| Formula | System | Theory | Remark | Result |
|---|---|---|---|---|
| reaction SiH3CH3* → CH3* + SiH3* on Si-terminated IrSi(011) (axes b < a < c) precovered with 2.5 CH2CHCH2 per nm² | A = 1.57 nm² | harmonic transition-state theory on optB88-vdW//rev-vdW-DF2 | the same calculation in rev-vdW-DF2 missed its lab check on clean surfaces' barriers; the layer rearranges into a higher form than its reference, and a lower one may exist | log10 of the site-normalized backward rate constant in s⁻¹ at unit coverages, 300 °C -15.1 |
| reaction Co(tmeda)Cl2* → Co(CH3N(CH3)CH2CHN(CH3)CH3)Cl2* + H* on Si-terminated CoSi2(111) | tmeda: tetramethylethylenediamine | harmonic transition-state theory on r²SCAN+rVV10//rev-vdW-DF2 | the same calculation in rev-vdW-DF2 missed its lab check on barriers; a bond is so stretched that an adsorbate may be little more than its pieces; the barrier may be far too high, as the path may not begin at the reactant's lowest pose; only an estimate, as no saddle converged | log10 of the site-normalized backward rate constant in s⁻¹ at unit coverages, 300 °C 1.9 |
| reaction Si2H6* → 2 SiH3* on Ru(10-15) precovered with 2.4 Me-amd per nm² | 1.69 nm² cell, Me-amd: N,N'-dimethylacetamidinate | harmonic transition-state theory on optB88-vdW//rev-vdW-DF2 | the same calculation in rev-vdW-DF2 missed its lab check on clean surfaces' barriers; an adsorbed state may be short-lived; the barrier may be far too high, as the path may not begin at the reactant's lowest pose; only an estimate, as no saddle converged | log10 of the site-normalized backward rate constant in s⁻¹ at unit coverages, 300 °C 0.7 |
| H2* dissociation to 2 H* on CH2CHCH2/Rh(211) at a coverage of 2.8 CH2CHCH2/nm² | A = 1.07 nm² | harmonic transition-state theory on rev-vdW-DF2 | this method missed its lab check on clean surfaces' barriers; the barrier may be too high, as the path starts above the reactants' lowest state | log10 of the site-normalized backward rate constant in s⁻¹ at unit coverages, 300 °C 7.0; log₁₀ of the reaction probability per gas-surface collision at 300 °C, without blocking by the layer -0.5 |
| the reaction SiH3Cl* → SiH2Cl* + H* on Si-terminated TaSi2(10-12) precovered with 7.9 CH3 per nm² | 1.53 nm² cell | harmonic transition-state theory on RPBE//rev-vdW-DF2 | the surface itself rearranges; the layer has a lower arrangement that the search missed | log10 of the site-normalized backward rate constant in s⁻¹ at unit coverages, 300 °C 3.8 |
| H2* → 2 H* on the (110) facet of Al3Ti, Al-terminated and precovered with 8.6 I per nm² | A = 1.4 nm² | harmonic transition-state theory on r²SCAN+rVV10//rev-vdW-DF2 | the same calculation in rev-vdW-DF2 missed its lab check on clean surfaces' barriers; the surface itself rearranges; the layer rearranges into a lower form than its reference; an adsorbed state may be short-lived; the layer has a lower arrangement that the search missed; counts from the reactant's rearranged layer; the top may be too high, as its layer is in a higher form than the reactant's; the search may have missed a lower arrangement of the layer; may include a further rebuilding of the surface; a lower path may have been missed; DFT didn't follow the whole path | log10 of the site-normalized backward rate constant in s⁻¹ at unit coverages, 300 °C -3.1 |
| surface reaction MoF3(a) → MoF2(a) + F(a) on the Si termination of hexagonal MoSi2(10-11) | - | harmonic transition-state theory on RPBE//rev-vdW-DF2 | the saddle has no imaginary mode on a rigid slab; the path may not begin at the reactant's pose | log10 of the site-normalized backward rate constant in s⁻¹ at unit coverages, 300 °C 7.5 |
| reaction Ni(tmeda)(CH3)Cl* + H* → Ni(tmeda)Cl* + CH4* on Al-terminated Ni2Al3(10-11) | tmeda: tetramethylethylenediamine | harmonic transition-state theory on rev-vdW-DF2 | this method missed its lab check on barriers; the barrier may be far too high, as the path may not begin at the reactant's lowest pose; only an estimate, as no saddle converged; further bonds break past the saddle | log10 of the site-normalized backward rate constant in s⁻¹ at unit coverages, 300 °C -13.8 |
| HCl* → Cl* + H* on Si-terminated PtSi(011) (b < a < c setting) with 7.6 Pt/nm² preadsorbed | A = 1.58 nm² | harmonic transition-state theory on r²SCAN+rVV10//rev-vdW-DF2 | the same calculation in rev-vdW-DF2 missed its lab check on clean surfaces' barriers; the surface itself rearranges; the layer rearranges into a lower form than its reference; the layer has a lower arrangement that the search missed; the saddle has no imaginary mode on a rigid slab | log10 of the site-normalized backward rate constant in s⁻¹ at unit coverages, 300 °C -2.1 |
| dissociation of adsorbed SiCl3N(CH3)2 into adsorbed N(CH3)2 and SiCl3 on Si-terminated ZrSi2(021) (lattice parameters c < a < b) | - | harmonic transition-state theory on RPBE//rev-vdW-DF2 | a lower path, on which other bonds change too, may exist; only an estimate, as no saddle converged | log10 of the site-normalized backward rate constant in s⁻¹ at unit coverages, 300 °C -9.8; log10 γ at 300 °C, γ = reaction probability per gas-surface collision -24.3 |
| CO2* → CO* + O* step on RuAl(100) with Al termination and 11.2 CO per nm² preadsorbed | A = 1.07 nm² | harmonic transition-state theory on RPBE//rev-vdW-DF2 | the layer rearranges into a higher form than its reference, and a lower one may exist | log10 of the site-normalized backward rate constant in s⁻¹ at unit coverages, 300 °C 2.7; log₁₀ of the reaction probability per gas-surface collision at 300 °C, without blocking by the layer -23.3 |
| the reaction ScCp2* + AlH3Cl* → ScHCp2* + AlH2Cl* on Al/Sc-terminated Al3Sc(111) | - | harmonic transition-state theory on rev-vdW-DF2 | this method missed its lab check on barriers; an adsorbate's ring lies on the surface, and has nearly left its metal; only an estimate, as no saddle converged | log10 of the site-normalized backward rate constant in s⁻¹ at unit coverages, 300 °C 8.2 |
| the reaction CuH* + H* → Cu* + H2* on Al/Cu-terminated η2-CuAl(001) (axes b < c < a) | - | harmonic transition-state theory on r²SCAN+rVV10//rev-vdW-DF2 | the same calculation in rev-vdW-DF2 missed its lab check on barriers; the saddle is only one stage's, and another may be higher; DFT didn't follow the whole path | log10 of the site-normalized backward rate constant in s⁻¹ at unit coverages, 300 °C 13.0 |
| surface Cl-transfer reaction Al(CH3CH(CH2)CH3)3* + ZrCl4* → Al(CH3CH(CH2)CH3)3Cl* + ZrCl3* on ZrAl3(110) (D023 structure, Al-terminated) | - | harmonic transition-state theory on optB88-vdW//rev-vdW-DF2 | the same calculation in rev-vdW-DF2 missed its lab check on barriers; a reactant or product has no intact minimum | log10 of the site-normalized backward rate constant in s⁻¹ at unit coverages, 300 °C 4.6 |
| reaction Hf(CH3)2Cp2* → Hf(cyclo[CCHCHCHCH])(CH3)2(Cp)* + H* on Si-terminated HfSi(210) (axes b < c < a) | - | harmonic transition-state theory on optB88-vdW//rev-vdW-DF2 | the same calculation in rev-vdW-DF2 missed its lab check on barriers; an adsorbate's ring lies on the surface, and has nearly left its metal | log10 of the site-normalized backward rate constant in s⁻¹ at unit coverages, 300 °C 3.1 |
| the reaction SiHBr2* → SiBr2* + H* on Sc/Si-terminated ScSi(010) (axes c < a < b) | - | harmonic transition-state theory on optB88-vdW//rev-vdW-DF2 | the same calculation in rev-vdW-DF2 missed its lab check on barriers; only an estimate, as no saddle converged | log10 of the site-normalized backward rate constant in s⁻¹ at unit coverages, 300 °C 9.2 |
| bond scission of adsorbed Al(CH3)F that gives Al(CH3)* and F* on platinum (111) | - | harmonic transition-state theory on rev-vdW-DF2 | this method missed its lab check on barriers | log10 of the site-normalized backward rate constant in s⁻¹ at unit coverages, 300 °C 11.6 |
| SiH2Cl2* → SiH2Cl* + Cl* step on Si-terminated NbSi2(10-12) at a CH3O precoverage of 7.8 nm⁻² | A = 1.53 nm² | harmonic transition-state theory on rev-vdW-DF2 | this method missed its lab check on clean surfaces' barriers; the surface itself rearranges; the layer rearranges into a higher form than its reference, and a lower one may exist; only an estimate, as no saddle converged; further bonds break past the saddle | log10 of the site-normalized backward rate constant in s⁻¹ at unit coverages, 300 °C 2.9; log₁₀ of the reaction probability per gas-surface collision at 300 °C, without blocking by the layer -15.5 |
| reaction Co(CH3CH(CH2)NC(CH3)NCH(CH3)CH3)* → Co* + CH3CH(CH2)NC(CH3)NCH(CH3)CH3* on Co/Si-terminated CoSi(100) precovered with 15.4 Si per nm² | A = 1.56 nm² | harmonic transition-state theory on optB88-vdW//rev-vdW-DF2 | the same calculation in rev-vdW-DF2 missed its lab check on clean surfaces' barriers; the surface itself rearranges; the layer rearranges into a lower form than its reference; an adsorbed state may be short-lived; the layer is metastable | log10 of the site-normalized backward rate constant in s⁻¹ at unit coverages, 300 °C -3.2 |
| surface reaction H2O2(ads) → 2 OH(ads) on Mo(110) with CH2CHCH2 preadsorbed at a coverage of 2.7 nm⁻² | A = 1.12 nm² | harmonic transition-state theory on r²SCAN+rVV10//rev-vdW-DF2 | the same calculation in rev-vdW-DF2 missed its lab check on clean surfaces' barriers; no saddle, as the path falls straight to the products; may be too fast, as any rise to the separated fragments isn't counted; a reactant or product has no intact minimum | log10 of the site-normalized backward rate constant in s⁻¹ at unit coverages, 300 °C -34.4 |
| adsorbed CF3CHCHC(CF3)O → adsorbed CF3CCHC(CF3)O + adsorbed H on θ-CuAl2(101) with Al/Cu termination | - | harmonic transition-state theory on RPBE//rev-vdW-DF2 | - | log10 of the site-normalized backward rate constant in s⁻¹ at unit coverages, 300 °C 3.8; log10 γ at 300 °C, γ = reaction probability per gas-surface collision -9.4 |
| SiH2Cl2* dissociating into SiHCl2* and H* on Ru/Si-terminated RuSi (CsCl type) (110) precovered with 16.5 Ru per square nanometre | A = 0.97 nm² | harmonic transition-state theory on r²SCAN+rVV10//rev-vdW-DF2 | the same calculation in rev-vdW-DF2 missed its lab check on clean surfaces' barriers; the surface itself rearranges; the program warned about an electronic state; an adsorbed state may be short-lived; no saddle was found on the path; further bonds break past the saddle | log10 of the site-normalized backward rate constant in s⁻¹ at unit coverages, 300 °C -9.9 |
| the reaction MoN(PF3)3* → Mo(PF3)3* + N* on Mo/N-terminated β-Mo2N(001) | - | harmonic transition-state theory on RPBE//rev-vdW-DF2 | - | log10 of the site-normalized backward rate constant in s⁻¹ at unit coverages, 300 °C 7.2 |
| W(110) surface reaction step Al(CH3)3(s) + WBr5(s) → Al(CH3)3Br(s) + WBr4(s), with (s) denoting an adsorbed surface species | - | harmonic transition-state theory on r²SCAN+rVV10//rev-vdW-DF2 | the same calculation in rev-vdW-DF2 missed its lab check on barriers; a bond is so stretched that an adsorbate may be little more than its pieces; only an estimate, as no saddle converged | log10 of the site-normalized backward rate constant in s⁻¹ at unit coverages, 300 °C 1.8 |
| the reaction CH3C(C)CH* → CH3CCH* + C* on Al/Co-terminated CoAl(110) | - | harmonic transition-state theory on optB88-vdW//rev-vdW-DF2 | the same calculation in rev-vdW-DF2 missed its lab check on barriers | log10 of the site-normalized backward rate constant in s⁻¹ at unit coverages, 300 °C 1.1 |
| the reaction Ni(iPr-dad)* → Ni* + iPr-dad* on Ni/Si-terminated NiSi(010) (axes b < a < c) | iPr-dad: 1,4-diisopropyl-1,4-diazabutadiene | harmonic transition-state theory on optB88-vdW//rev-vdW-DF2 | the same calculation in rev-vdW-DF2 missed its lab check on barriers | log10 of the site-normalized backward rate constant in s⁻¹ at unit coverages, 300 °C 7.9 |
| the reaction HCl* + O* → OH* + Cl* on Al-terminated NiAl(100) | - | harmonic transition-state theory on optB88-vdW//rev-vdW-DF2 | the same calculation in rev-vdW-DF2 missed its lab check on barriers; no saddle, as the path falls straight to the products; a reactant or product has no intact minimum | log10 of the site-normalized backward rate constant in s⁻¹ at unit coverages, 300 °C -1.0 |
| reaction Ti(N(CH3)2)2Cl2* + SiI3* → Ti(N(CH3)2)2Cl* + SiClI3* on Si-terminated C49-TiSi2(021) (axes a < c < b) | - | harmonic transition-state theory on RPBE//rev-vdW-DF2 | further bonds break past the saddle | log10 of the site-normalized backward rate constant in s⁻¹ at unit coverages, 300 °C 7.4 |
| the reaction SiH3CH3* → SiH2CH3* + H* on Si-terminated Mo3Si(110) precovered with 11.1 C per nm² | 1.35 nm² cell | harmonic transition-state theory on RPBE//rev-vdW-DF2 | the surface itself rearranges; the layer rearranges into a lower form than its reference; the layer has a lower arrangement that the search missed; counts from the reactant's rearranged layer; may include a further rebuilding of the surface | log10 of the site-normalized backward rate constant in s⁻¹ at unit coverages, 300 °C 1.0 |
| the reaction Ir(MeCp)(cod)* → Ir(cyclo[CCH2CH2CHCHCH2CH2CH])(MeCp)* + H* on Ir(100) | cod: 1,5-cyclooctadiene | harmonic transition-state theory on rev-vdW-DF2 | this method missed its lab check on barriers; an adsorbate's ring lies on the surface, and has nearly left its metal | log10 of the site-normalized backward rate constant in s⁻¹ at unit coverages, 300 °C -20.7 |
| *CO2 → *CO + *O on the Si/Ti-terminated Ti5Si3(0001) facet | - | harmonic transition-state theory on RPBE//rev-vdW-DF2 | the program warned about an electronic state; an adsorbed atom has sunk below the surface; the saddle is mainly another motion than the bond's breaking | log10 of the site-normalized backward rate constant in s⁻¹ at unit coverages, 300 °C -13.7 |
| dissociation of CH3CH2CH2CH3* into CH3CH2CH2CH2* and H* on the Si-terminated TiSi(210) surface (lattice parameters b < c < a) | - | harmonic transition-state theory on RPBE//rev-vdW-DF2 | - | log10 of the site-normalized backward rate constant in s⁻¹ at unit coverages, 300 °C 8.0; log10 γ at 300 °C, γ = reaction probability per gas-surface collision -16.9 |